Formula; Space group; System; Theory; Result; observed
CdI2-type FeBr2; P-3m1; sheet, 3 layers; DFT-LDA; cleavage energy 0.22 J/m^2; -
MgSiO3; C2/m; -; rigid-ion Morse (force field); θD from the mean sound velocity 760.3 K; MgSiO3 (enstatite, Pbca): Debye temperature 734 K (298 K, from elastic constants)